First-principles data

orthorhombic Mo₁₂PtGe₃ in Pmmm | r²SCAN+rVV10+SOC | DOS near E_F (about ±0.4 eV): 0.505 states/eV per atom
rhombohedral ZnIn₄P₄S in R3m | DFT-r2SCAN | hole eff. mass (directional harmonic avg.): 0.228 m_0
monoclinic SiTe₂ in P2₁/c, 2D sheet, 2 layers thick | r²SCAN+rVV10 | calculated E_g (direct): 1.584 eV
tetragonal WPt₄Cu₃ in I4/mmm | BEEF-vdW | calculated band gap: 0.0 eV
rhombohedral Rb₃WO₃F₃ in R3, substitutional arsenic on the oxygen site (As_O), 1 in every 9 substituted | M05-2X (remark: doubtful) | calculated largest energy gap near the Fermi level: 3.889 eV
ZrRh3Zn2 in P-3m1, neutral Zn vacancy (site 1 of 3), 36-atom cell, from the pure elements | DFT (LDA) (remark: doubtful: it includes the strain energy of another functional's geometry) | defect formation enthalpy ΔH_f: 3.1 eV
tetragonal MnCu₄ZnAl₂ in P4/mmm, neutral aluminum-on-manganese antisite (Al_Mn), 32-atom supercell, elemental reference states | DFT-PBEsol | defect formation enthalpy ΔH_f: -0.3 eV
La2YO3 in P-3m1, neutral Y vacancy, 24-atom cell, from the pure elements | BEEF-vdW (remark: doubtful: it includes the strain energy of another functional's geometry) | defect formation enthalpy ΔH_f: 1.5 eV
Nb2MoZn in P4/mmm, (110) surface, 6.9 Å film | rev-vdW-DF2 | DOS near E_F (about ±0.2 eV): 1.008 states/eV per atom
rhombohedral Na₃HgF₆ in R3, neutral sodium vacancy (V_Na) (site 2 of 3), supercell of 30 atoms | DFT-r2SCAN | mean outward displacement of first-shell atoms from the defect site: 0.135 Å | maximum change in position of a host atom: 0.235 Å
orthorhombic La₃PSe₂ in Immm | r²SCAN+SOC | mean atomic volume: 28 A^3/atom
AuO in I41/a, S substituting for O, 1 in 16 | r²SCAN+D3(BJ)-ATM (remark: doubtful: it includes the strain energy of another functional's geometry) | substitutional energy: 0.1 eV
tetragonal LaCu₂GaGe in P4/nmm | N12 (remark: doubtful: it includes the strain energy of another functional's geometry) | formation energy: -0.6 eV per atom
trigonal Ho₂O₃ in P3̄m1 | HSE03 (remark: not the ground state) | calculated band gap: 5.1 eV; vs measured: Ho2O3 (Ia-3): band gap 5.3 eV
monoclinic AcHO₂ in P2₁ | DFT-PBEsol | bulk elastic modulus: 79 GPa
hexagonal PtPd₃(112̄0) surface in P6̄m2, thickness t = 6.8 Å | optB88-vdW | DOS near E_F (about ±0.2 eV): 1.931 states/eV per atom
orthorhombic TaMo₂BC in Pmc2₁ | DFT-r2SCAN (remark: doubtful: the cell and its end members may not have kept one structure) | energy of mixing ΔE_mix (reference states: TaMo₂B₂ and TaMo₂C₂, both in space group P4/mbm): 56.79 meV per atom
hexagonal MgPd₃Au₃(0001) surface in P6₃/m, thickness t = 9.3 Å | WC | DOS near E_F (about ±0.2 eV): 0.273 states/eV per atom
monoclinic CaV₂O₅ in P2₁/m, substitutional lutetium on the calcium site (Lu_Ca), 1 in every 4 substituted | r²SCAN+D3(BJ) (remark: doubtful) | total magnetization of the cell: 0.003 μB | maximum spin magnetic moment on a single atom: 0.963 μB
BaAl2O4 in P21/m | DFT-r2SCAN | absorption edge at α = 10 μm⁻¹: 5.353 eV | optical reflectance for 589 nm light: 9.163 % | refractive index n (λ = 589 nm): 1.868 | imaginary refractive index (589 nm): 0.000 | refractive index n (λ = 193 nm): 2.102 | imaginary refractive index (193 nm): 0.280; vs measured: BaAl2O4 (P63): refractive index 1.683 (at 589 nm)
monoclinic Cd₃ZnS₃Se(0 1 0) surface in Cm, thickness t = 4.1 Å | HLE16 | conduction band minimum below the vacuum level: 4.1 eV
monoclinic Ti₂Nb₂In in C2/m | MS-B86bl (remark: doubtful: it includes the strain energy of another functional's geometry) | formation energy: -0.1 eV per atom
tetragonal ordered BeS₀.₅Se₀.₅ in P4̄m2, substitutional arsenic on the sulfur site (As_S), dopant: As, 12.5% | DFT-HSE06 | calculated largest energy gap near the Fermi level: 2.644 eV | calculated highest occupied to lowest unoccupied eigenvalue gap: 0.000 eV
Cd3ZnS4 in P3m1, Cu substituting for Zn (site 1 of 2), 1 in 6 | r²SCAN+rVV10 | total magnetization of the cell: 1 μB | maximum spin magnetic moment on a single atom: 0.437 μB